Simulation summary

rev-vdW-DF2 run on monoclinic Bi₄PoTe₄Se (space group No. 6) finished: net spin moment = 0.0 μ_B/atom
r2SCAN+rVV10 run on BaLuAgTe3 (space group P21/m) finished: net spin moment = 0.0 μ_B/atom